Calculated properties

formula; symmetry; case; method; remark; result
BiO₆VZn₂; P-1; vanadium-site silicon; HSE06 hybrid DFT; further charges may be stable; "(+/0) level relative to the valence band maximum 0.30 eV; (+/0) level's depth below the conduction band minimum 3.75 eV; (0/-) level relative to the valence band maximum 0.81 eV; (0/-) level's depth below the conduction band minimum 3.23 eV"
Ba2Mg3F10; C2/m; Li on Mg's site, site 4i at 0.32 0 0.98; r2SCAN with HSE06 band edges; further charges may be stable; "(0/-) level relative to the valence band maximum 2.76 eV; (0/-) level's depth below the conduction band minimum 6.73 eV"
CaP₂SrZn; Cmc2₁; strontium-site lanthanum; r2SCAN with HSE06 band edges; -; "(+/0) level relative to the valence band maximum 0.97 eV; (+/0) level's depth below the conduction band minimum 0.03 eV"
HfSiO4; I41/amd; P on Si's site; r2SCAN meta-GGA; some electrons of P_Si(-3) may be the host's own; (-/3-) level relative to the valence band maximum 5.61 eV
scheelite-type DyNbO₄; -; dysprosium-site zirconium; r2SCAN with HSE06 band edges; "further charges may be stable; 4f levels left out"; "(+/0) level relative to the valence band maximum 4.37 eV; (+/0) level's depth below the conduction band minimum 1.08 eV"
Nb₂Pd₃Se₈; Pbam; vacant selenium site, Wyckoff position 4h (0.07, 0.38, 0.5); r2SCAN with HSE06 band edges; -; "(+/0) level relative to the valence band maximum 0.32 eV; (+/0) level's depth below the conduction band minimum 0.69 eV"
ordered ZnSe₀.₂S₀.₈; I-4m2; selenium-site fluorine; r2SCAN with HSE06 band edges; -; "(+/-) level relative to the valence band maximum 2.15 eV; (+/-) level's depth below the conduction band minimum 0.90 eV"
AlO₄Ta; I4₁md; oxygen-site nitrogen, Wyckoff site 8b, x = 0, y = 0.19, z = 0.76; HSE06 hybrid DFT; further charges may be stable; "(0/-) level relative to the valence band maximum 1.58 eV; (0/-) level's depth below the conduction band minimum 2.70 eV"
cubic AsIn; F-43m; zinc interstitial; r2SCAN+rVV10 with HSE06 band edges; -; "(2+/+) level relative to the valence band maximum 0.41 eV; (2+/+) level's depth below the conduction band minimum 0.01 eV; (+/0) level relative to the valence band maximum 0.42 eV; (+/0) level's depth below the conduction band minimum 0.00 eV"
NaPO3; P-1; interstitial Na; DD-RSH-CAM; further charges may be stable; "(+/0) level relative to the valence band maximum 9.12 eV; (+/0) level's depth below the conduction band minimum 1.31 eV"
Sc₂Se₃; C2/m; scandium-site magnesium, Wyckoff position 2d (0, 0.5, 0.5); DD-RSH-CAM; -; "(0/-) level relative to the valence band maximum 0.01 eV; (0/-) level's depth below the conduction band minimum 1.63 eV"
As₂Ba₂Mg; Cmc2₁; barium-site lanthanum, Wyck. 4a, frac. coords. 0 0.04 0; HSE06 hybrid DFT; -; "(+/0) level relative to the valence band maximum 1.44 eV; (+/0) level's depth below the conduction band minimum 0.02 eV"
BaCuS₃Sc; Cmcm; vacant barium site; r2SCAN with HSE06 band edges; -; "(0/-) level relative to the valence band maximum 0.03 eV; (0/-) level's depth below the conduction band minimum 1.74 eV; (-/2-) level relative to the valence band maximum 0.13 eV; (-/2-) level's depth below the conduction band minimum 1.64 eV"
Al₂BeN₄Si; I-42m; beryllium-site lithium; r2SCAN with HSE06 band edges; further charges may be stable; "(0/-) level relative to the valence band maximum 1.33 eV; (0/-) level's depth below the conduction band minimum 3.36 eV"
4H-CSi; -; ruthenium interstitial; r2SCAN with HSE06 band edges; -; "(2+/+) level relative to the valence band maximum 2.20 eV; (2+/+) level's depth below the conduction band minimum 0.94 eV; (+/0) level relative to the valence band maximum 2.22 eV; (+/0) level's depth below the conduction band minimum 0.92 eV; (0/-) level relative to the valence band maximum 2.23 eV; (0/-) level's depth below the conduction band minimum 0.91 eV"
polar orthorhombic HfO₂; Pca2₁; hafnium-site tantalum next to hafnium-site yttrium; PBE0; "some electrons of Ta_Hf–Y_Hf(-3) may be the host's own; some electrons of Ta_Hf–Y_Hf(-4) may be the host's own"; (3-/4-) level relative to the valence band maximum 5.90 eV